Computed values

formula, system, theory, effective coordination number of Er, mean bond length of Er [Å], effective coordination number of Hf, mean bond length of Hf [Å], effective coordination number of Zr, mean bond length of Zr [Å]
antipolar orthorhombic (Pbca) Hf0.5Zr0.5O2 with Er on 6.25% of the cation sites and compensating vacancies on 1.56% of the O sites, "clamped to the polar phase's (001) plane at +2% biaxial strain, in its own lowest orientation, one quasi-random Hf15Zr15Er2O63 cell", r2SCAN+rVV10, 6.4, 2.262, 6.8, 2.145, 6.7, 2.158